{"compound": "adsorbate-free Si(100) with buckled Si-Si dimers in a p(2×2) arrangement", "system": "surface Si atom (bonded to 3 Si, and to O of the adsorbate; 0.4 Å below the adsorbate-free surface's top heavy atom; one of 2 alike) beside intact adsorbed MoO2Cl2, 0.85 nm⁻² coverage", "method": "PBEsol ΔSCF on r²SCAN+rVV10 geometries", "remark": "its lab check passed, but had no case like this; at best metastable, as a reacted form is lower", "Si 2p3/2 core ionization energy (relative to the vacuum level of the surface with no adsorbate, calibrated using one experimental peak) [eV]": 105.08, "Si 2p3/2 relative binding energy (substrate line set to zero) [eV]": 0.74}
{"compound": "pristine Co(0001)", "system": "Si atom (in SiH; bonded to H, and to 3 Co of the surface) of the adsorbed product of the step SiH3* → SiH2* + H* (earlier: SiH4 dissociates at its bond to H), 1.19 nm⁻² coverage", "method": "r²SCAN ΔSCF on r²SCAN+rVV10 geometries", "remark": "its lab check passed, but had no case like this; the product may have lower forms", "Si 2p3/2 binding energy (referenced to the Fermi level, calibrated to one measured line) [eV]": 99.27}
{"compound": "clean m-HfO₂(001)", "system": "Si atom (in C3H10NSi; bonded to N and 3 C) of reacted SiMe3(NHSiMe3) (split into C3H10NSi (on Hf) and C3H9Si (on O)), 0.95 nm⁻² coverage", "method": "r²SCAN ΔSCF on r²SCAN+rVV10 geometries", "remark": "its lab check passed, but had no case like this; the surface is metastable, as it has a lower form; other products may be lower", "Si 2p3/2 core ionization energy (relative to the vacuum level of the surface with no adsorbate, calibrated using one experimental peak) [eV]": 105.72}
{"compound": "pristine Si₀.₅Ge₀.₅(100) with buckled dimers in a p(2×2) arrangement", "system": "surface Si atom (bonded to 3 Ge, and to C of the adsorbate; 0.4 Å below the adsorbate-free surface's top heavy atom) beside reacted AlMe2(OiPr) (split into C4H10AlO (on Ge and Si) and CH3 (on Si)), 0.82 nm⁻² coverage", "method": "PBEsol ΔSCF on r²SCAN+rVV10 geometries", "remark": "its lab check passed, but had no case like this; one random arrangement of the alloy; other products may be lower", "Si 2p3/2 core ionization energy (relative to the vacuum level of the surface with no adsorbate, calibrated using one experimental peak) [eV]": 104.46, "Si 2p3/2 relative binding energy (substrate line set to zero) [eV]": 0.17}
{"compound": "CoSi₂(111) without adsorbates, its outer trilayer consisting of one Co plane between two Si planes", "system": "surface Si atom (bonded to 3 Co and 2 Si, and to Cl of the adsorbate; level with the adsorbate-free surface's top heavy atom; one of 2 alike) beside intact adsorbed GaCl3, 0.91 nm⁻² coverage", "method": "RPBE ΔSCF on r²SCAN+rVV10 geometries", "remark": "its lab check passed, but had no case like this; partly dissociated, with a bond stretched by over 18%; at best metastable, as a reacted form is lower", "Si 2p3/2 binding energy (referenced to the Fermi level, calibrated to one measured line) [eV]": 99.76, "Si 2p3/2 relative binding energy (substrate line set to zero) [eV]": 0.26}
{"compound": "clean β-Si₃N₄(0001) surface", "system": "surface Si atom (bonded to 3 N, and to C of the adsorbate; 0.2 Å below the adsorbate-free surface's top heavy atom; one of 2 alike) beside reacted AlMe2(OiPr) (split into Al (on N), 2 × CH3 (on Si) and C3H7O (on Si)), 0.67 nm⁻² coverage", "method": "HSE06 ΔSCF on r²SCAN+rVV10 geometries", "remark": "its lab check passed, but had no case like this; the surface is metastable, as it has a lower form; other products may be lower", "Si 2p3/2 core ionization energy (relative to the vacuum level of the surface with no adsorbate, calibrated using one experimental peak) [eV]": 106.95, "Si 2p3/2 relative binding energy (substrate line set to zero) [eV]": 0.14}
{"compound": "bare, unpassivated (001) surface of the C54 polymorph of TiSi₂", "system": "surface Si atom (bonded to 2 Si and 4 Ti, and to Si of the adsorbate; 0.1 Å below the adsorbate-free surface's top heavy atom; one of 2 alike) beside reacted SiCl2 (split into Si (on Si and Ti) and 2 × Cl (on Ti)), 0.64 nm⁻² coverage", "method": "r²SCAN ΔSCF on r²SCAN+rVV10 geometries", "remark": "its lab check passed, but had no case like this; the thin slab distorts; the surface is metastable, as it has a lower form; other products may be lower", "Si 2p3/2 binding energy (referenced to the Fermi level, calibrated to one measured line) [eV]": 99.06, "Si 2p3/2 relative binding energy (substrate line set to zero) [eV]": 0.08, "Si 2p3/2 core-level shift excluding final-state screening, relative to the same line of the substrate [eV]": 0.13, "final-state component of the Si 2p3/2 CLS (referenced to the substrate line) [eV]": -0.05}
{"compound": "α-cristobalite SiO₂(101) containing 4.9 Si–H bonds per nm²", "system": "surface Si atom (bonded to 3 O, and to O of the adsorbate; 0.5 Å below the adsorbate-free surface's top heavy atom) beside reacted acetylacetone (enol) (turned into C5H9O2 (with H from the slab, on Si)), 0.61 nm⁻² coverage", "method": "HSE06 ΔSCF on r²SCAN+rVV10 geometries", "remark": "its lab check passed, but had no case like this; other products may be lower", "Si 2p3/2 core ionization energy (relative to the vacuum level of the surface with no adsorbate, calibrated using one experimental peak) [eV]": 108.17, "Si 2p3/2 relative binding energy (substrate line set to zero) [eV]": -0.18}
{"compound": "pristine Mo(110)", "system": "Si atom (bonded to 2 Cl, and to 3 Mo of the surface) of intact adsorbed SiCl2, 0.89 nm⁻² coverage", "method": "r²SCAN ΔSCF on r²SCAN+rVV10 geometries", "remark": "its lab check passed, but had no case like this; at best metastable, as a reacted form is lower", "Si 2p3/2 binding energy (referenced to the Fermi level, calibrated to one measured line) [eV]": 100.04}
{"compound": "bare Ge(100), with buckled dimers (p(2×2))", "system": "Si atom (bonded to 4 O) of intact adsorbed Si(OEt)4, coverage 0.78 per nm²", "method": "PBEsol ΔSCF on r²SCAN+rVV10 geometries", "remark": "its lab check passed, but had no case like this", "Si 2p3/2 core ionization energy (relative to the vacuum level of the surface with no adsorbate, calibrated using one experimental peak) [eV]": 107.59}
{"compound": "p(2×2)-O/Pt(111) (0.25 ML, fcc hollow)", "system": "Si atom (in C3H9Si; bonded to 3 C, and to O of the surface) of reacted SiMe3Cl (split into C3H9Si (on O) and Cl (on Pt)), 0.94 nm⁻² coverage", "method": "r²SCAN ΔSCF on r²SCAN+rVV10 geometries", "remark": "its lab check passed, but had no case like this; other products may be lower", "Si 2p3/2 binding energy (referenced to the Fermi level, calibrated to one measured line) [eV]": 99.98}
{"compound": "bare NiSi(010), in the setting Pnma, whose b is the shortest axis", "system": "surface Si atom (bonded to 3 Ni, and to N of the adsorbate; 0.3 Å above the adsorbate-free surface's top heavy atom) beside intact adsorbed Ta(NtBu)(NEt2)3, coverage 0.44 per nm²", "method": "RPBE ΔSCF on r²SCAN+rVV10 geometries", "remark": "its lab check passed, but had no case like this; the thin slab distorts; the surface is metastable, as it has a lower form", "Si 2p3/2 binding energy (referenced to the Fermi level, calibrated to one measured line) [eV]": 100.06, "Si 2p3/2 relative binding energy (substrate line set to zero) [eV]": 0.39}
{"compound": "bare Cu(111)", "system": "Si atom (bonded to 2 F, and to 3 Cu of the surface) of intact adsorbed SiF2, coverage 1.14 per nm²", "method": "PBEsol ΔSCF on r²SCAN+rVV10 geometries", "remark": "its lab check passed, but had no case like this", "Si 2p3/2 binding energy (referenced to the Fermi level, calibrated to one measured line) [eV]": 100.94}
{"compound": "a-Si₂N₂O carrying 1.7 NH₂, 3.4 OH and 3.4 NH groups per square nanometre", "system": "surface Si atom (bonded to 2 O and N, and to O of the adsorbate; 1.7 Å below the adsorbate-free surface's top heavy atom) beside reacted O3 (split into O2 (on Si) and H2NO (with NH2 from the slab, with no bond to the surface)), 0.85 nm⁻² coverage", "method": "PBEsol ΔSCF on r²SCAN+rVV10 geometries", "remark": "its lab check passed, but had no case like this; one small patch, and a learned potential made the glass; the surface is metastable, as it has a lower form; other products may be lower", "Si 2p3/2 core ionization energy (relative to the vacuum level of the surface with no adsorbate, calibrated using one experimental peak) [eV]": 107.11, "Si 2p3/2 relative binding energy (substrate line set to zero) [eV]": 0.65}
{"compound": "bare α-Al2O3(0001)", "system": "Si atom (in Cl2Si; bonded to 2 Cl, and to 3 O of the surface) of the adsorbed product of the step SiCl3* → SiCl2* + Cl* (earlier: Si2Cl6 dissociates at its bond to SiCl3; SiCl3 = trichlorosilyl), coverage 0.73 per nm²", "method": "HSE06 ΔSCF on r²SCAN+rVV10 geometries", "remark": "its lab check passed, but had no case like this; the product may have lower forms; less sure, as electrons probably drifted into a level that the hole pulls down", "Si 2p3/2 core ionization energy (relative to the vacuum level of the surface with no adsorbate, calibrated using one experimental peak) [eV]": 109.06}
{"compound": "bare (101) surface of anatase TiO₂", "system": "Si atom (bonded to 3 H and N) of intact adsorbed SiH3(NiPr2), 0.86 nm⁻² coverage", "method": "HSE06 ΔSCF on r²SCAN+rVV10 geometries", "remark": "its lab check passed, but had no case like this", "Si 2p3/2 core ionization energy (relative to the vacuum level of the surface with no adsorbate, calibrated using one experimental peak) [eV]": 106.36}